[r²SCAN+D4] ZnAlGaO4 [Imma, No. 74]: V/N = 9.8 Å^3/atom